TiW in Cmmm, (100) surface, 11.0 Å film / DFT-r2SCAN / average DOS within approximately ±0.2 eV of the Fermi level 1.204 states/eV per atom
PbCdSeTe in R3m, P on the Se site (P<sub>Se</sub>), site fraction 1/7 / DFT-PBEsol / cell length a 4.254 angstrom / unit-cell parameter c 20.68 angstrom / ⟨d⟩ from the doped site to its 6 NNs 2.808 angstrom / volume change per atom -1.440 %